Calculated properties

- HfNi2Si2 in I4/mmm, #139, Pd(Si) defect, dopant: Pd, 10%: GGA-PBEsol density of states N(E) averaged over approximately E_F ± 0.4 eV 0.612 states/eV per atom
- Co6Si4Zr in P-6m2, #187, neutral V(Si) defect (9-fold site), periodic cell with 33 atoms: LDA density of states N(E) averaged over approximately E_F ± 0.4 eV 0.895 states/eV per atom
- Ag3Cu2La2 in C2/m, #12: MS-PBEl density of states N(E) averaged over approximately E_F ± 0.4 eV 0.598 states/eV per atom
- Co4GaGe3Y2 in C222, #21, Al(Ge) defect (4-fold site), 1 out of 9: HSE (remark: doubtful: the cells may differ in a second way, such as a distortion that only some of them made, so their differences needn't come from the stated change) density of states N(E) averaged over approximately E_F ± 0.4 eV 0.373 states/eV per atom
- CTiZr2 in P-6m2, #187, P(C) defect, 1 out of 8: r²SCAN+SOC (remark: doubtful: the average over energy may be far from the value at the Fermi level itself, and can even change the other way) density of states N(E) averaged over approximately E_F ± 0.4 eV 0.794 states/eV per atom
- Nb5Se4 in I4/m, Co substituting for Nb (12-fold site), 1 in 15: GGA-PBEsol density of states N(E) averaged over approximately E_F ± 0.4 eV 0.593 states/eV per atom, spin polarization around the Fermi energy -5.87 %, total spin moment m_s of the cell 0.421 μ_B, highest spin magnetic moment among all atomic sites 0.494 μ_B
- CuGeZr in I4/mmm, #139: GGA-PBEsol density of states N(E) averaged over approximately E_F ± 0.4 eV 0.359 states/eV per atom, modulus of rigidity (Hill average) 87.84 GPa, E_Hill 219.4 GPa, C11 244.2 GPa, C12 114.2 GPa, C13 76.61 GPa
- F6FeZr in Fm-3m, #225, neutral V(Zr) defect, periodic cell with 32 atoms: r²SCAN+rVV10 (remark: doubtful: the run may have ended in a false, metastable or unconverged electronic or spin state) density of states N(E) averaged over approximately E_F ± 0.4 eV 0.246 states/eV per atom, spin polarization around the Fermi energy -6.30 %
- HfTi2RuO8 in Pmmm, Zr substituting for Ti (site 2 of 2), 1 in 6: HSE (remark: not the ground state) density of states N(E) averaged over approximately E_F ± 0.4 eV 0.001 states/eV per atom, total spin moment m_s of the cell 6 μ_B, highest spin magnetic moment among all atomic sites 1.335 μ_B
- CaN4Zr3 in P63/mmc, #194: r²SCAN+SOC density of states N(E) averaged over approximately E_F ± 0.4 eV 0.250 states/eV per atom
- Ni5Ta2 in Ibam, #72: HSE density of states N(E) averaged over approximately E_F ± 0.4 eV 0.573 states/eV per atom
- tantalum disulfide in R-3m, #166, Pt(Ta) defect, 1 out of 8: r²SCAN density of states N(E) averaged over approximately E_F ± 0.4 eV 0.463 states/eV per atom
- PdTi2Zn in I4/mmm, #139: GGA-PBEsol density of states N(E) averaged over approximately E_F ± 0.4 eV 1.097 states/eV per atom
- α-Ta2C in P-3m1, Ce substituting for Ta, 1 in 18: HSE density of states N(E) averaged over approximately E_F ± 0.4 eV 0.254 states/eV per atom
- Ru2RhCo3Al6 in Pm, neutral Co vacancy (site 1 of 3), 36-atom cell: HISS density of states N(E) averaged over approximately E_F ± 0.4 eV 0.172 states/eV per atom
- Al9CoMoNb in P312, #149, Zn(Al) defect (site 3 of 4), 1 out of 27: r²SCAN density of states N(E) averaged over approximately E_F ± 0.4 eV 0.628 states/eV per atom
- monoclinic strontium cobalt tungstate, Mo(W) defect, 1 out of 4: GGA-PBEsol density of states N(E) averaged over approximately E_F ± 0.4 eV 0.338 states/eV per atom, spin polarization around the Fermi energy -83.56 %, total spin moment m_s of the cell 12 μ_B, highest spin magnetic moment among all atomic sites 2.569 μ_B
- As2In6N3P in P3m1, #156, Zn(In) defect (site 1 of 6), 1 out of 18: r²SCAN density of states N(E) averaged over approximately E_F ± 0.4 eV 0.138 states/eV per atom
- Nb3S4 in P63/m, #176, Ag(Nb) defect, 1 out of 12: r²SCAN density of states N(E) averaged over approximately E_F ± 0.4 eV 0.375 states/eV per atom
- CN5Nb5W in Cm, #8, neutral V(N) defect (site 3 of 5), periodic cell with 36 atoms: HSE density of states N(E) averaged over approximately E_F ± 0.4 eV 0.156 states/eV per atom
- LaRh6Se8 in R-3, #148, P(Se) defect (3-fold site), 1 out of 16: r²SCAN+SOC density of states N(E) averaged over approximately E_F ± 0.4 eV 0.432 states/eV per atom
- GeW3 in Pm-3n, #223: r²SCAN+SOC density of states N(E) averaged over approximately E_F ± 0.4 eV 0.442 states/eV per atom
- Ir3Mg2Zn3 in Amm2, #38, neutral N(i) defect, periodic cell with 24 atoms: HSE density of states N(E) averaged over approximately E_F ± 0.4 eV 0.325 states/eV per atom
- AsHfPZr in R3m, #160, neutral P(i) defect, periodic cell with 28 atoms: r²SCAN density of states N(E) averaged over approximately E_F ± 0.4 eV 0.338 states/eV per atom
- Al7Ta6 in R-3m, #166: HISS density of states N(E) averaged over approximately E_F ± 0.4 eV 0.490 states/eV per atom
- CdCu4Pb2Te8Zn in Amm2, #38: MS0 density of states N(E) averaged over approximately E_F ± 0.4 eV 0.329 states/eV per atom
- AsCrSb4Zr10 in C2, #5, neutral As(Sb) defect, periodic cell with 32 atoms: r²SCAN+SOC density of states N(E) averaged over approximately E_F ± 0.4 eV 0.779 states/eV per atom
- TiW2 in Fd-3m, #227, Hf(Ti) defect, 1 out of 8: r²SCAN density of states N(E) averaged over approximately E_F ± 0.4 eV 0.461 states/eV per atom
- NiAl2O4 in I41/amd: MGGAC density of states N(E) averaged over approximately E_F ± 0.4 eV 0.429 states/eV per atom, spin polarization around the Fermi energy -100 %, highest spin magnetic moment among all atomic sites 1.698 μ_B
- AgAl3Y2Zn4 in C222, #21, Co(Zn) defect (site 2 of 3), 1 out of 12: r²SCAN density of states N(E) averaged over approximately E_F ± 0.4 eV 0.451 states/eV per atom
- Al2TiW5 in P-4m2, #115: HSE density of states N(E) averaged over approximately E_F ± 0.4 eV 0.378 states/eV per atom
- Bi2IO4Yb in P4/mmm, #123, neutral V(O) defect, periodic cell with 32 atoms: HISS density of states N(E) averaged over approximately E_F ± 0.4 eV 0.350 states/eV per atom